DFT results

formula & system & functional & remark & NQCC C_Q for ¹⁷O [MHz] \\
\hline
amorphous InGaZnO4 of low density (5.24 g/cm³) & O atom (bonded to 3 Ga; 3.21 Å from the defect) at an O vacancy (charge 0; the missing O was bonded to 1 In, 1 Ga and 1 Zn; nearest metals Ga at 1.5 Å, In at 1.9 Å, Zn at 3.0 Å, Zn at 3.4 Å and Zn at 3.7 Å) & HSE06 on r2SCAN geometries & such values missed their lab check; a learned potential made the glass & 4.65 \\